{"formula": "cubic MnRh₂Si", "sg": "Fm3̄m, No. 225", "xc": "PBEsol+SOC", "net magnetic moment [μB/atom]": 1.16}
{"formula": "monoclinic VOF₂", "sg": "C2/c, No. 15", "xc": "DFT (r2SCAN)", "net magnetic moment [μB/atom]": 0.25}
{"formula": "tetragonal Ba₂RuPbS₆", "sg": "P4/mmm, No. 123", "xc": "mBEEF", "net magnetic moment [μB/atom]": 0.31}
{"formula": "Fe4Ir", "sg": "I4/m", "case": "+2.4% biaxial strain in the (100) plane, other dimensions held", "xc": "DFT (r2SCAN)", "net magnetic moment [μB/atom]": 2.39}
{"formula": "cubic CrGa", "sg": "Pm3̄m, No. 221", "case": "+0.8% [111] uniaxial strain", "xc": "DFT (r2SCAN)", "net magnetic moment [μB/atom]": 0.00}
{"formula": "Mn2Co4SiGe", "sg": "P4/mmm", "case": "+2% biaxial strain in the (001) plane", "xc": "DFT (r2SCAN)", "net magnetic moment [μB/atom]": 1.25}
{"formula": "tetragonal MnRu₂PtNi₄", "sg": "P4/mmm, No. 123", "case": "in the unit cell of MnFe₂PtNi₄", "xc": "DFT (PBEsol)", "net magnetic moment [μB/atom]": 0.20}
{"formula": "Ti2Fe2Rh2ZnAl", "sg": "P-4m2", "xc": "AM05", "net magnetic moment [μB/atom]": 0.05}
{"formula": "hcp Gd", "xc": "hybrid DFT (HSE06)", "net magnetic moment [μB/atom]": 7.83, "measured": "saturation moment per atom = 7.63 μB (0 K)"}
{"formula": "tetragonal SmAg₂Ge₂", "sg": "I4/mmm, No. 139", "case": "biaxially strained by -1% in the (001) plane", "xc": "DFT (r2SCAN)", "net magnetic moment [μB/atom]": 1.13}
{"formula": "FeCo3Au3", "sg": "Cm", "case": "-3% uniaxial strain along [100]", "xc": "hybrid DFT (HSE06)", "net magnetic moment [μB/atom]": 1.32}
{"formula": "trigonal TaTi₂O₆", "sg": "P312, No. 149", "xc": "TPSS", "net magnetic moment [μB/atom]": 0.11}